Compound & Theory & Remark & Refractive index at 1550 nm \\
\hline
non-crystalline gallium-antimony-tellurium (23 at.% Ga, 30 at.% Sb and 47 at.% Te) & r2SCAN with HSE06's shift & a learned potential made the glass & 4.548 \\
non-crystalline antimony-selenium-sulfur (40 at.% Sb, 28 at.% Se and 32 at.% S) & r2SCAN with HSE06's shift & a learned potential made the glass & 3.018 \\
amorphous Ge24Sb18Te58 & r2SCAN with HSE06's shift & a learned potential made the glass & 4.733 \\
non-crystalline germanium-arsenic-tellurium (43 at.% Ge, 26 at.% As and 31 at.% Te) & r2SCAN with HSE06's shift & a learned potential made the glass & 4.710 \\
non-crystalline germanium-selenium-sulfur (33 at.% Ge, 27 at.% Se and 40 at.% S) & r2SCAN with HSE06's shift & a learned potential made the glass & 2.199 \\
non-crystalline germanium-arsenic-tellurium-selenium (36 at.% Ge, 13 at.% As, 23 at.% Te and 28 at.% Se) & r2SCAN with HSE06's shift & a learned potential made the glass & 3.559 \\
non-crystalline germanium-tellurium (43 at.% Ge and 57 at.% Te) & r2SCAN with HSE06's shift & a learned potential made the glass & 4.724 \\
non-crystalline germanium-tellurium-selenium (21 at.% Ge, 55 at.% Te and 24 at.% Se) & r2SCAN with HSE06's shift & a learned potential made the glass & 3.727 \\
non-crystalline germanium-tellurium-selenium (15 at.% Ge, 72 at.% Te and 13 at.% Se) & r2SCAN with HSE06's shift & a learned potential made the glass & 4.249 \\
non-crystalline In2Ge5Te3 & r2SCAN with HSE06's shift & a learned potential made the glass & 4.956 \\
non-crystalline arsenic-tellurium-selenium (40 at.% As, 34 at.% Te and 26 at.% Se) & r2SCAN with HSE06's shift & a learned potential made the glass & 3.478 \\
amorphous Sb6Ag5Se89 & r2SCAN with HSE06's shift & a learned potential made the glass & 3.054 \\
non-crystalline germanium-tellurium-sulfur (32 at.% Ge, 35 at.% Te and 33 at.% S) & r2SCAN with HSE06's shift & a learned potential made the glass & 3.317 \\
non-crystalline germanium-antimony-tellurium (32 at.% Ge, 33 at.% Sb and 35 at.% Te) & r2SCAN with HSE06's shift & a learned potential made the glass & 5.386 \\
amorphous Si42Te58 & r2SCAN with HSE06's shift & a learned potential made the glass & 3.008 \\
amorphous Ge48As13Te39 & r2SCAN with HSE06's shift & a learned potential made the glass & 4.786 \\
non-crystalline GeAsSe2 & r2SCAN with HSE06's shift & a learned potential made the glass & 3.001 \\
amorphous Si50Ge17Se33 & r2SCAN with HSE06's shift & a learned potential made the glass & 3.203 \\
amorphous Ge27Sb21S39Se13 & r2SCAN with HSE06's shift & a learned potential made the glass & 3.287 \\
non-crystalline germanium-arsenic-tellurium-selenium (32 at.% Ge, 20 at.% As, 20 at.% Te and 28 at.% Se) & r2SCAN with HSE06's shift & a learned potential made the glass & 3.584 \\
amorphous Ge39Se61 & r2SCAN with HSE06's shift & a learned potential made the glass & 2.813 \\
non-crystalline silver-antimony-tellurium-selenium (5 at.% Ag, 19 at.% Sb, 46 at.% Te and 30 at.% Se) & r2SCAN with HSE06's shift & a learned potential made the glass & 4.516 \\
non-crystalline germanium-tellurium-selenium (18 at.% Ge, 49 at.% Te and 33 at.% Se) & r2SCAN with HSE06's shift & a learned potential made the glass & 3.599 \\
non-crystalline tin-germanium-arsenic-selenium (5 at.% Sn, 31 at.% Ge, 22 at.% As and 42 at.% Se) & r2SCAN with HSE06's shift & a learned potential made the glass & 3.645 \\